Q: What does r²SCAN+rVV10 give for Pb on Ge's site in Ge4SeS3 in P-1 (an ordered alloy, on the 2i site with 3 S neighbours at a mean 2.44 Å)?
A: The net atomic charge of Pb from Bader analysis, defect charge state 0 is 1.02 e.